Compound & Space group & System & Functional & Result \\
\hline
SiGe$_{3}$ & P-4m2, No. 115 & under biaxial strain of -2% in the (001) plane & GFN1-xTB (tight binding) & strain energy 6.883 meV per atom; average in-plane stress (tensile positive) -2.375 GPa \\
NaCl-type sodium bromide & - & under uniaxial strain of +3% in the [001] direction, other dimensions fixed & PBEsol+D3(BJ) & strain energy 3.508 meV per atom; applied uniaxial stress (σ > 0 for tension) 1.442 GPa \\